Calculated properties

Calculations on pyrochlore Yb$_2$Ti$_2$O$_7$ with DFT-r2SCAN yield an E$_f$ of -3.44 eV atom⁻¹.
With RPBE, we obtain for gamma-tungsten oxide (W$_{18}$O$_{49}$) a W spin magnetic moment m$_s$ of 0.00 Bohr magnetons.
With PBE0, we obtain for CaPtO3 (Cmcm) an isotropic shear modulus of 83.2 GPa, a polycrystalline elastic modulus E of 215 GPa, a Poisson coefficient ν in the isotropic approximation of 0.291, a c$_{11}$ of 394 GPa, a c$_{12}$ of 97.7 GPa and a c$_{13}$ of 63.8 GPa.
Calculations on cubic Sb$_2$O$_3$ with revPBE+D3 yield a unit cell dimension a of 11.057 angstrom. As measured, it has a = 11.06 Å (senarmontite).